{"formula": "three-coordinated Ge defect (2 × Ge, 1 × O neighbors) near the interface of Ge(001) with Al₂O₃", "case": "0.3 Å into the Ge from interface 2, the lower (001) face of Ge against Al2O3, total charge +1, reaction: Ge-H + H on an anion → bare Ge + H2", "xc": "HISS", "remark": "one path at one site in one model; the atom ends bonded to another, not bare; not checked against measurements", "energy of the final state relative to the neutral dangling bond alone, H2 in the gas and a hole at the valence edge of Ge [eV]": -0.08}